Calculated properties

* a-InGaZnO4 cooled at a rate of 270 × 10¹² K/s, Zn atom (bonded to 4 O; 2.01 Å from the defect) at an O vacancy (charge +2; the missing O was bonded to 1 In, 1 Ga and 1 Zn; nearest metals In at 1.9 Å, Zn at 2.0 Å, Ga at 2.5 Å, Ga at 3.1 Å and Ga at 3.3 Å): HSE06 on r2SCAN geometries (remark: such values missed their lab check; a learned potential made the glass) ⁶⁷Zn quadrupole coupling C_Q (eQV_zz/h) -23.4 MHz
* non-crystalline In-Zn oxide of metal composition In:Zn = 1:3, Zn atom (bonded to 4 O; 3.79 Å from the defect) at interstitial H (charge -1; as a hydroxyl; nearest metals Zn at 2.2 Å, Zn at 2.3 Å, In at 2.5 Å, In at 2.6 Å and In at 2.6 Å): HSE06 on r2SCAN geometries (remark: such values missed their lab check; a learned potential made the glass; it may ionize in a larger cell; metals trap two of the electrons, and in HSE06 such forms are almost never as stable as charge +1; includes a lasting rearrangement of the glass) ⁶⁷Zn quadrupole coupling C_Q (eQV_zz/h) 22.4 MHz
* non-crystalline In-Zn oxide of metal composition In:Zn = 1:5, Zn atom (bonded to 4 O; 3.65 Å from the defect) at an O vacancy holding two H (charge 0; as two H on metals; the missing O was bonded to 3 In; nearest metals In at 2.0 Å, In at 2.3 Å, In at 2.8 Å, Zn at 3.5 Å and Zn at 3.6 Å): HSE06 on r2SCAN geometries (remark: such values missed their lab check; a learned potential made the glass) ⁶⁷Zn quadrupole coupling C_Q (eQV_zz/h) 25.5 MHz
* amorphous 1:1:2 indium-gallium-zinc oxide, Zn atom (bonded to 4 O at 1.91 to 2.08 Å), defect-free, melt-quenched sample 1: LAK on r2SCAN geometries (remark: such values missed their lab check; a learned potential made the glass) ⁶⁷Zn quadrupole coupling C_Q (eQV_zz/h) 20.6 MHz
* amorphous 2:1:3 indium-gallium-zinc oxide, Zn atom (bonded to 4 O; 2.11 Å from the defect) at an O vacancy (charge +2; the missing O was bonded to 2 In and 1 Zn; nearest metals Zn at 2.1 Å, In at 2.2 Å, In at 2.3 Å, In at 3.3 Å and Zn at 3.5 Å): LAK on r2SCAN geometries (remark: such values missed their lab check; a learned potential made the glass) ⁶⁷Zn quadrupole coupling C_Q (eQV_zz/h) 43.3 MHz
* amorphous 2:1:1 indium-gallium-zinc oxide, Zn atom (bonded to 3 O; 2.55 Å from the defect) at interstitial H (charge -1; as a hydroxyl; nearest metals Ga at 2.4 Å, Zn at 2.5 Å, In at 2.6 Å, Zn at 2.7 Å and Ga at 3.1 Å): r2SCAN (remark: such values missed their lab check; a learned potential made the glass; metals trap two of the electrons, and in HSE06 such forms are almost never as stable as charge +1; includes a lasting rearrangement of the glass) ⁶⁷Zn quadrupole coupling C_Q (eQV_zz/h) 33.0 MHz, EFG tensor asymmetry 0.60
* non-crystalline In-Zn oxide of metal composition In:Zn = 1:1, Zn atom (bonded to 4 O at 1.91 to 2.03 Å) (the 2nd highest in coupling of 3 such), defect-free, melt-quenched sample 1: r2SCAN (remark: such values missed their lab check; a learned potential made the glass) ⁶⁷Zn quadrupole coupling C_Q (eQV_zz/h) 11.3 MHz, EFG tensor asymmetry 0.42
* non-crystalline Ga-Zn oxide of metal composition Ga:Zn = 1:5, Zn atom (bonded to 4 O at 1.91 to 2.05 Å), defect-free, melt-quenched sample 1: LAK on r2SCAN geometries (remark: such values missed their lab check; a learned potential made the glass; the sign means little, as η is near 1) ⁶⁷Zn quadrupole coupling C_Q (eQV_zz/h) 23.1 MHz
* amorphous In-Ga-Zn oxide (In:Ga:Zn = 3:1:2), Zn atom (bonded to 4 O; 2.97 Å from the defect) at interstitial H (charge +1; as a hydroxyl; nearest metals Zn at 2.2 Å, Ga at 2.5 Å, In at 2.6 Å, In at 2.9 Å and In at 2.9 Å): HSE06 on r2SCAN geometries (remark: such values missed their lab check; a learned potential made the glass) ⁶⁷Zn quadrupole coupling C_Q (eQV_zz/h) 10.5 MHz
* amorphous 2:1:2 indium-gallium-zinc oxide, Zn atom (bonded to 4 O; 3.30 Å from the defect) at interstitial H (charge -1; as a hydroxyl; nearest metals Zn at 2.4 Å, In at 2.5 Å, Zn at 2.7 Å, Zn at 2.7 Å and In at 2.9 Å): LAK on r2SCAN geometries (remark: such values missed their lab check; a learned potential made the glass; metals trap two of the electrons, and in HSE06 such forms are almost never as stable as charge +1; includes a lasting rearrangement of the glass) ⁶⁷Zn quadrupole coupling C_Q (eQV_zz/h) 29.1 MHz
* amorphous 4:2:3 indium-gallium-zinc oxide, Zn atom (bonded to 4 O at 1.93 to 2.11 Å), defect-free, melt-quenched sample 4: LAK on r2SCAN geometries (remark: such values missed their lab check; a learned potential made the glass) ⁶⁷Zn quadrupole coupling C_Q (eQV_zz/h) 14.9 MHz
* amorphous 1:3:6 indium-gallium-zinc oxide, Zn atom (bonded to 4 O; 2.74 Å from the defect) at interstitial H (charge -1; as a hydroxyl; nearest metals Zn at 2.4 Å, Zn at 2.4 Å, Zn at 2.6 Å, Zn at 2.7 Å and In at 2.7 Å): HSE06 on r2SCAN geometries (remark: such values missed their lab check; a learned potential made the glass; it may ionize in a larger cell; metals trap two of the electrons, and in HSE06 such forms are almost never as stable as charge +1) ⁶⁷Zn quadrupole coupling C_Q (eQV_zz/h) 34.6 MHz
* amorphous 1:1:4 indium-gallium-zinc oxide, Zn atom (bonded to 4 O; 2.12 Å from the defect) at an O vacancy holding two H (charge 0; as two H on metals; the missing O was bonded to 4 Zn; nearest metals Zn at 1.9 Å, Zn at 2.0 Å, Zn at 2.1 Å, Zn at 2.1 Å and Zn at 3.7 Å): HSE06 on r2SCAN geometries (remark: such values missed their lab check; a learned potential made the glass; includes a lasting rearrangement of the glass) ⁶⁷Zn quadrupole coupling C_Q (eQV_zz/h) 19.5 MHz